We ran LDA on Ru2LaScO6 in C2/m, #12 (remark: doubtful: it includes the strain energy of another functional's geometry) and found that its formation energy from the elements is -2.19 eV per atom.

When PdZrSr2O6 in Fm-3m, #225 is calculated with GGA-PBEsol, the low-frequency dielectric constant is 31.5.

When Ca2Cd4Zn3Ga in P-4m2 is calculated with r²SCAN (remark: doubtful), the density of electronic states g(E) within roughly 0.2 eV on either side of the Fermi level is 0.405 states/eV per atom.

We ran GGA-PBEsol on Cd2Pt2Mg3 in R-3m, #166 (fixed Mg3Pt2In2 cell) and found that its c33 is 106.0 GPa, its c44 is 19.28 GPa, its VRH Poisson's ratio is 0.399, its polycrystalline longitudinal sound velocity is 3.587 km s⁻¹, its S-wave velocity of the polycrystalline material is 1.468 km s⁻¹ and its elastic Debye temperature θD is 185.6 K.

When RuZrSi in P-62m, #189 is calculated with LAK, the refractive index at 193 nm is 1.720 and the imaginary part of the refractive index at 193 nm is 1.831.

We ran GGA-PBEsol on Ru2Ni6Si3Ge in Pm (-1% biaxial strain in the (100) plane) and found that its average volume per atom is 11.5 Å³/atom.

When Pt6Co5Mo in Immm, #71 (P = 4 GPa) is calculated with SevenNet-l3i5 (machine-learned potential), the average volume per atom is 13.6 Å³/atom.

When Li2ReCl6 in P-31m (on the lattice of Li2ReBr6) is calculated with HSE, the maximum spin magnetic moment on a single atom is 2.171 μ_B.

We ran AM05 on Pd3NbGe2 in P6_3/mmc, #194 and found that its formation energy from the elements is -0.42 eV per atom.

We ran HSE on AgNpCsS3 in Cmcm, #63 (+3.6% (001) biaxial strain) and found that its total magnetic moment per atom is 0.50 μB per atom.

When LiCdCl3 in Cmc21 (on the lattice of LiZnCl3) is calculated with HSE06+D3(BJ), the computed Eg (direct) is 4.770 eV.

We ran PBEsol+DMFT on NiWP in P-62m, #189 (uniaxial [0001] strain of -2.4%) and found that its largest long-lived d-shell local moment in the paramagnetic state is 0.061 μ_B, its max. d-shell μ_inst is 0.987 μ_B and its quasiparticle mass enhancement is 1.080.

When WHfO4 in I4_1md, #109 is calculated with GGA-PBEsol, the density of electronic states g(E) within roughly 0.4 eV on either side of the Fermi level is 0.386 states/eV per atom.

When CuBa2Si2O7 in P-42_1m, #113 (P = 2 GPa) is calculated with GGA-PBEsol, the computed band-gap energy is 0.36 eV.

When Al2SbP in I-42d is calculated with GGA-PBEsol, the median energy of optical excitations is 3.893 eV.

When A15 IrV3 (+2.4% equibiaxial strain in (110), other strain components zero) is calculated with GGA-PBEsol (remark: doubtful), the density of electronic states g(E) within roughly 0.2 eV on either side of the Fermi level is 0.757 states/eV per atom.

We ran HSE on RhTeBr in P3m1 and found that its computed Eg (direct) is 2.131 eV and its hole effective mass (harmonic mean over directions) is 1.098 mₑ.

When MgNi2Al in Fm-3m is calculated with r²SCAN, the formation energy from the elements is -0.40 eV per atom.

When ordered In0.4Ga0.6As0.2Sb0.8 in R3m, #160 is calculated with r²SCAN, the average volume per atom is 30.0 Å³/atom.

We ran GW (G0W0@HSE06) on ZrAs2O6F2 in P-3m1, #164 (uniaxial [0001] strain of -2.4%) and found that its computed band-gap energy is 7.36 eV.

We ran HSE on Pt3RuZr2Si4 in P-4m2, #115 (P = 20 GPa) and found that its density of electronic states g(E) within roughly 0.2 eV on either side of the Fermi level is 0.244 states/eV per atom.

We ran r²SCAN on InTi2N in R3m, #160 (-4.5% equibiaxial strain in (11-20), other strain components zero) and found that its density of electronic states g(E) within roughly 0.2 eV on either side of the Fermi level is 0.500 states/eV per atom, its Fermi-surface average of vF is 3.133 10⁵ m/s, its ΔE vs. the undeformed cell is 77.92 meV per atom and its mean in-plane stress σ∥ (positive = tensile) is -21.24 GPa.

When C16H12N8Te2 in P-1 is calculated with PET-OMat-S+D3(BJ) (machine-learned potential) (remark: without LO-TO splitting), the maximum zone-center phonon frequency (no LO-TO splitting) is 3135 cm^-1.

When FeZrLuGe2 in C2/m, #12 (fixed ScZrFeGe2 cell) is calculated with r²SCAN, the mean nearest-neighbour (NN) spacing is 2.492 Å and the mean Lu-site bond distance (CN = 10) is 2.882 Å.